NaLi2AgI4 (space group I-42m) (-1.5% uniaxial strain along [110]) was studied in PBEsol (remark: without LO-TO splitting), where its highest optical phonon frequency at Γ equals 289 cm⁻¹.
Within HSE06+D3(BJ), triclinic As2OSeS (space group P1, No. 1) is found to have an electron effective mass m* of 0.24 m0.
hexagonal TiGe2C3 (space group P63mc, No. 186) was studied in r2SCAN (remark: doubtful: two programs disagree under PBEsol), where its κL along the c axis at 300 K equals 52.53 W m-1 K-1.
rhombohedral GaCdAsS (space group R3m, No. 160) was studied in PET-OMAD-S (machine-learned potential), where its bulk elastic modulus equals 61 GPa.
orthorhombic YTeBr (space group Pmmn, No. 59) (+2% biaxial strain in (001), no Poisson relaxation) was studied in r²SCAN+rVV10, where its calculated Eg^dir equals 1.948 eV.
BeCu2BrCl3 (space group Cm) (-2.4% biaxial strain in the (010) plane, other dimensions held) was studied in RS-DDH, where its calculated VBM–CBM gap equals 4.91 eV.
trigonal VNbHfN3 (space group P312, No. 149) was studied in optB86b-vdW, where its density of states within about 0.4 eV of the Fermi energy equals 0.468 states/eV per atom, its spin polarization P close to the Fermi level equals -13.75 % and its maximum local spin moment equals 0.797 μB.
Mg3MoP4 (space group Pmn21) was studied in HSE06 (remark: without LO-TO splitting), where its highest optical phonon frequency at Γ equals 436 cm⁻¹.
Within PBEsol, rhombohedral SnBaTe2 (space group R-3m, No. 166) is found to have a bulk elastic modulus of 38 GPa.
SrLaCu4Si4 (space group Cmmm) was studied in PBEsol, where its bulk elastic modulus equals 106 GPa.
hexagonal PtO2 (space group P63mc, No. 186) was studied in PET-OMat-S+D3(BJ) (machine-learned potential), where its directionally averaged lattice thermal conductivity κL at 300 K equals 292.4 W m-1 K-1, its phonon thermal conductivity perpendicular to the c-axis at 300 K equals 436.8 W m-1 K-1, its κL along the c axis at 300 K equals 3.650 W m-1 K-1 and its directionally averaged lattice thermal conductivity at 300 K without isotope scattering equals 317.0 W m-1 K-1.
Within LDA, rhombohedral Al5Ga2P4Sb3 (space group R3m, No. 160) (+4.5% biaxial strain parallel to (11-20)) is found to have an atomic volume of 24.9 Å^3/atom.
HfZr2Ru3Fe3Si3 (space group Imm2) was studied in AM05, where its atomic volume equals 13.5 Å^3/atom.
Within PBEsol, tetragonal ordered Ba0.5Ca0.5O (space group P4/mmm, No. 123) (remark: doubtful: two programs disagree under PBEsol) is found to have a mixing enthalpy with respect to Fm-3m BaO and Fm-3m CaO of 202.1 meV/atom.
Within HSE06+BSE, monoclinic AlCdSiN3 (space group P21, No. 4) is found to have a 589 nm refractive index with excitonic contributions included of 2.287.
Within PBEsol, monoclinic SnHfSr2O6 (space group C2/m, No. 12) (remark: doubtful: two programs disagree under PBEsol; without LO-TO splitting) is found to have a highest optical phonon frequency at Γ of 778 cm⁻¹.
Within PBEsol, orthorhombic CrVB2 (space group Amm2, No. 38) is found to have a calculated VBM–CBM gap of 0.00 eV.
CsCl-type InLa (space group Pm-3m, No. 221) was studied in r2SCAN, where its density of states within about 0.4 eV of the Fermi energy equals 0.603 states/eV per atom, its modulus of rigidity (Hill average) equals 21.22 GPa, its Hill-averaged Young's modulus equals 55.93 GPa, its elastic stiffness constant C11 equals 62.08 GPa, its elastic stiffness constant C12 equals 45.87 GPa and its elastic stiffness constant C44 equals 39.50 GPa.
Within r²SCAN+rVV10, trigonal Zr3S2Se4 (space group P-3m1, No. 164) is found to have an a-axis length of 3.752 Å, a c-axis lattice parameter of 18.23 Å, a volumetric mass density of 4.884 g cm⁻³ and a mean nearest-neighbour distance of 2.650 Å.
Within PBEsol, tetragonal ordered Li3Sb0.5As0.5 (space group P4/mmm, No. 123) (superlattice period 1 + 1) is found to have a bulk elastic modulus of 37 GPa.
cubic ZnNb3 (space group Pm-3m, No. 221) was studied in r2SCAN (remark: doubtful), where its Fermi velocity averaged over the Fermi surface equals 3.467 10⁵ m/s.
trigonal ordered AlTlS0.5Se1.5 (space group P3m1, No. 156) was studied in r2SCAN, where its formation energy from the elements equals -0.83 eV per atom.
InAsS3Se (space group P1) was studied in LDA (remark: doubtful), where its mh* (harmonic average over directions) equals 0.351 m0.
Sr7CaP4 (space group R3m) was studied in PBEsol, where its formation energy from the elements equals -0.86 eV per atom.